Ga on Sn's site in rutile SnO2 (P42/mnm) (net spin 2 μB at charge +1 and 1 μB at charge 0, in a metastable form at charge 0) was studied in DFT-HSE06, where its transition level above valence band (+1/0) equals 0.40 eV and its transition level below conduction band (+1/0) equals 2.46 eV.
An O atom (bonded to 1 Ga and 2 Zn; 2.95 Å from the defect) at an O vacancy holding one H (charge -1; as H on metal; the missing O was bonded to 1 In, 1 Ga and 1 Zn; nearest metals In at 1.6 Å, Zn at 1.9 Å, Ga at 2.1 Å, Ga at 3.1 Å and Ga at 3.3 Å) in amorphous indium gallium zinc oxide with an atomic ratio of In:Ga:Zn = 1:2:1 was studied in LAK on r2SCAN geometries (remark: such values missed their lab check; a learned potential made the glass; it may ionize in a larger cell; metals trap two of the electrons, and in HSE06 such forms are almost never as stable as charge +1; includes a lasting rearrangement of the glass), where its quadrupole coupling C_Q of ¹⁷O equals 5.45 MHz.
Within r2SCAN on r2SCAN+rVV10 geometries, a C atom (in C13H17HfO; bonded to 3 C and Hf; one of 2 alike) of reacted Hf(MeCp)2Me(OMe) (split into C13H17HfO (on O) and CH3 (on Cu)) on bare Cu2O(111) surface (θ = 0.81 nm⁻²) (remark: another termination may be more stable; the surface is metastable, as it has a lower form; includes a rearrangement of the slab; other products may be lower) is found to have a Bader charge of C (ground state) of -0.14 e.
An O atom (in C3H8O2Ti; bonded to C and Ti) of the adsorbed product of the step (O)2Ti(OiPr)2* + H2O → (O)2Ti(OH)(OiPr)* + iPrOH (earlier: Ti(OiPr)4 binds at O-H and loses OiPr as iPrOH, then the grafted group loses OiPr as iPrOH to another O-H) on hydroxylated anatase TiO2(001) surface (4.7 terminal OH/nm²) (θ = 0.78 nm⁻²) was studied in PBEsol ΔSCF on r2SCAN+rVV10 geometries (remark: not checked against measurements; the real surface's full reconstruction is left out; the product may have lower forms), where its core-level O 1s binding-energy shift (relative to O bonded to C and Ti in gaseous Ti(OiPr)4) equals 0.14 eV.
H transfer from adsorbed CHC to the Si/Ti-terminated C54-TiSi2(131) surface (unit cell with a < b < c) to give C2* and H* was studied in harmonic transition-state theory on RPBE//rev-vdW-DF2, where its log10 of the forward rate constant in s⁻¹ (200 °C) equals 3.5, its log10 of the forward rate constant in s⁻¹ (300 °C) equals 5.2, its log10 of the forward rate constant in s⁻¹ (400 °C) equals 6.4 and its log10 of the backward rate constant in s⁻¹ (300 °C, per site at unit coverages) equals 6.5.
Within harmonic transition-state theory on rev-vdW-DF2, the reaction Ru(Me-amd)2(CO)2* + H* → Ru(Me-amd)(CO)2* + HMe-amd* on Ru(10-15) precovered with 11.8 H per nm² (1.69 nm² cell, HMe-amd: N,N'-dimethylacetamidine, Me-amd: N,N'-dimethylacetamidinate) (remark: this method missed its lab check on clean surfaces' barriers; an adsorbed state may be short-lived; the barrier may be far too high, as the path may not begin at the reactant's lowest pose; the barrier may be too low, as DFT didn't follow the whole path; DFT didn't follow the whole path; may be too fast, as any rise to the separated fragments isn't counted) is found to have a log10 of the forward rate constant in s⁻¹ (200 °C, per site at unit coverages) of -10.4, a log10 of the forward rate constant in s⁻¹ (300 °C, per site at unit coverages) of -6.3 and a log10 of the forward rate constant in s⁻¹ (400 °C, per site at unit coverages) of -3.5.
Within HISS, an O vacancy with 2 N in place of 2 O beside it near the interface of orthorhombic Hf0.5Zr0.5O2(100) on amorphous Al2O3 (at a depth of 0.7 Å in amorphous Al2O3 from interface 1) (remark: one site in one model; shallow levels aren't counted) is found to have a stable charge with the Fermi level at the VBM of orthorhombic Hf0.5Zr0.5O2 of 2 e and a stable charge with the Fermi level at the CBM of orthorhombic Hf0.5Zr0.5O2 of -2 e.
the gas-phase ion-pair formation e⁻ + CoCp(CO)(CNMe) → CoCp(CO)⁺ + CNMe⁻ (as loosely held pieces) + e⁻ (CNMe: methyl isocyanide) was studied in B2GP-PLYP-D3(BJ)//ωB97X-D3(BJ) (remark: not checked against measurements; the double hybrid and the other functionals disagree; a ground state's spin is unsure), where its thermochemical threshold energy at 0 K equals 10.41 eV.